First-principles data

Compound; Space group; Functional; Orientationally averaged effective hole mass (harmonic average) [m₀]
Ba2SrCaTe4; I4/mmm, no. 139; WC; 0.351